Compound	Symmetry	Case	Functional	Result
MgHgCdS3	P3m1	on the lattice of MgHgZnS3	GGA-PBEsol	lowest zone-center optical phonon frequency (negative if imaginary) 13.54 cm-1
Cr4AuGeC2	P-6m2	-	GGA-PBEsol	lowest zone-center optical phonon frequency (negative if imaginary) 62.14 cm-1
BaPbCl4	P4/mmm	-	GGA-PBEsol	lowest zone-center optical phonon frequency (negative if imaginary) 32.01 cm-1; one-third of the trace of the high-frequency dielectric tensor 3.851; direction-averaged n(0) 1.962; Δn (n_e − n_o) -0.039
Y5NiTe4	I4/m	-	GGA-PBEsol	lowest zone-center optical phonon frequency (negative if imaginary) 35.16 cm-1